trigonal intermetallic KLi2AcBi2 [P-3m1] by GGA-PBEsol → lowest zone-centre optic mode frequency (negative when imaginary) 62.02 cm^-1